Computed values

According to DFT (PBEsol), the (100) facet of titanium ruthenium nickel germanide Ti₂RuNiGe₂ (Pmn2₁, no. 31) (3.8 Å film) has a vacuum work function of 4.59 eV.
According to hybrid DFT (HSE06), the (101̄1) facet of IrRh₂In₄ intermetallic (R3̄m, no. 166) (7.7 Å film) (remark: doubtful: it includes the strain energy of another functional's geometry) has an E_surf of 1.37 J m-2.
According to r2SCAN+rVV10, Mn3Fe3Ge2 (P-6m2) has a DOS within ~0.4 eV of E_F of 0.727 states/eV per atom, a DOS spin polarization near E_F of -33.52 % and a max. atomic spin moment m_s of 3.378 μ_B.
According to DFT (r2SCAN), AuAg₅In₂ intermetallic (Pbam, no. 55) has a unit-cell edge length a of 5.949 Å, a cell length b of 11.94 Å and a c of 4.135 Å.
According to DFT (LDA), the (001) facet of Ti₂Ga intermetallic (Cmcm, no. 63) (9.1 Å film) has a DOS within ~0.2 eV of E_F of 1.467 states/eV per atom.
At the DFT (PBEsol) level, the (100) Ni₂ScB₂C surface (I4/mmm, no. 139) (8.4 Å film) shows an E_surf of 2.60 J m-2.
According to DFT (PBEsol), a neutral cobalt-site vacancy in monoclinic WCoSr₂O₆ (40-atom cell) has a DOS within ~0.4 eV of E_F of 0.258 states/eV per atom, a DOS spin polarization near E_F of -66.78 %, a net spin magnetic moment per cell of 7.045 μ_B and a max. atomic spin moment m_s of 2.745 μ_B.
At the HSE12 level, a freestanding sheet of calcium thallium iodide CaTlI₃ shows an ionization energy of 6.72 eV.
According to PBEsol+DMFT, a neutral Mo vacancy in Hf2MoGa5 (I4/mmm) (32-atom cell) has a maximum PM-phase persistent d-shell moment of 0.175 μ_B and a maximum instantaneous local moment of a d shell of 1.727 μ_B.
According to hybrid DFT (HSE06), PdTl₂ClBr₃ (Amm2, no. 38) has a unit-cell edge length a of 4.401 Å, a cell length b of 10.41 Å, a c of 10.76 Å, a crystallographic density D_x of 5.323 g/cm3, a mean NN distance of 2.672 Å and a shortest interatomic distance d_min of 2.320 Å.
At the DFT (LDA) level, Ca₂Au₄AgGa₃ intermetallic (P4̄m2, no. 115) shows a DOS within ~0.4 eV of E_F of 0.400 states/eV per atom.
At the DFT (r2SCAN) level, arsenic at the nitrogen position (next to 2 Al and 2 Ga) in indium gallium aluminum nitride InGaAl₂N₄ (Amm2, no. 38) (1 in 32) shows a substitution energy of 2.15 eV.
At the hybrid DFT (HSE06) level, the (110) facet of Ta₄NbW intermetallic (P4/mmm, no. 123) (6.9 Å film) shows a vacuum work function of 4.86 eV.
According to vdW-DF2, Sc2AsPS8 (P1) has a volume per atom of 24.5 Å^3/atom.
At the hybrid DFT (HSE06) level, chlorine at the carbon position in Mo₃TaC₂N₂ (P6̄m2, no. 187) (1 in 8) shows a DOS within ~0.4 eV of E_F of 0.211 states/eV per atom.
According to DFT (r2SCAN), B substituting for N (next to 6 V) in NbVN2 (P-6m2) (1 in 24) has a DOS within ~0.4 eV of E_F of 0.357 states/eV per atom.